First-principles data

1. In at the Cu/TaN coincidence phase boundary, (111) plane of Cu against the N-terminated (0001) plane of WC-type TaN, one solute per 0.66 nm² of interface, lattice-matched at 4:3 surface cells with a 30° twist, mismatch strain of -0.6% and -0.6% taken up by TaN: RPBE (remark: the same calculation in r2SCAN missed its lab check; an idealized interface, with no sites tried inside the TaN; the fracture surfaces are metastable) Δ(2γ_int) per solute atom in the Rice-Wang model, solute on the Cu fracture surface (negative = embrittling) -0.94 eV
2. tin substituted for silicon at the (110) twin boundary in MnP-structured NiSi, areal solute density 1/0.68 nm⁻²: RPBE (remark: not checked against measurements; the fracture surfaces are metastable) Rice-Wang strengthening energy per solute atom (positive = strengthening, negative = embrittling), solute left at its as-cleaved site -1.35 eV
3. Rh(111)/Si-terminated 3C-SiC(111) coincidence interface containing C, one solute per 0.75 nm² of interface, lattice-matched at 4:3 surface cells with a 30° twist, mismatch strain of 0.7% and 0.7% taken up by SiC: RPBE (remark: the same calculation in r2SCAN missed its lab check; an idealized interface, with no sites tried inside the SiC; the conductor would break within itself first) Δ(2γ_int) per solute atom in the Rice-Wang model, solute on the Rh fracture surface (negative = embrittling) -0.27 eV
4. Ti at the Σ11 (332)[1-10] symmetric tilt grain boundary in bcc Mo, one solute atom per 0.93 nm²: GGA-PBEsol (remark: only its sign in r2SCAN was checked against measurements) change in ideal work of separation per segregant atom, Rice-Wang thermodynamic model, segregant at its most favourable site on either fracture surface (negative if embrittling) -0.36 eV
5. interstitial C at the coincidence interface of tetragonal MoSi2(110) with two sheets of graphene, one solute atom per 0.71 nm², matched at 4:13 surface cells, rotated by 13.9°, graphene strained by 2.1% and 1.8%: r2SCAN+rVV10 (remark: the same calculation in r2SCAN missed its lab check; an idealized interface, with no sites tried inside the graphene; may not be fully relaxed) Rice-Wang strengthening potency per solute atom for solute remaining on graphene after fracture (negative for an embrittler) 5.84 eV, change in the work of separation per area (solute on the graphene fracture surface) 1.33 J/m²
6. H segregated to the coincidence interface between Cu(111) and Al-terminated wurtzite AlN(0001), one solute per 0.72 nm² of interface, lattice-matched at 13:9 surface cells with a 13.9° twist, mismatch strain of -2.2% and -2.2% taken up by AlN: GGA-PBEsol (remark: the same calculation in r2SCAN missed its lab check; an idealized interface, with no sites tried inside the AlN; the conductor would break within itself first) Δ(2γ_int) per solute atom in the Rice-Wang model, solute on the Cu fracture surface (negative = embrittling) -0.40 eV
7. P substituting for Co at the coincidence interface of Si-terminated CoSi2(111) with N-terminated WC-type TaN(0001), one solute per 0.86 nm² of interface, lattice-matched at 7:12 surface cells with a 10.9° twist, mismatch strain of -2.2% and -2.2% taken up by TaN: GGA-PBEsol (remark: the same calculation in r2SCAN missed its lab check; an idealized interface, with no sites tried inside the TaN; a lower structure may exist; the clean interface may be only metastable; the conductor would break within itself first; the fracture surfaces are metastable) Rice-Wang change in cleavage work per impurity atom (negative when embrittling), impurity left on the CoSi₂ side of the cleaved interface -0.95 eV
8. RuAl (CsCl prototype), Σ5 (310)[001] symmetric tilt GB, Mo on Al site, areal solute density 1/0.84 nm⁻²: GGA-PBEsol (remark: not checked against measurements) change in ideal work of separation per segregant atom, Rice-Wang thermodynamic model, segregant at its most favourable site on either fracture surface (negative if embrittling) -0.18 eV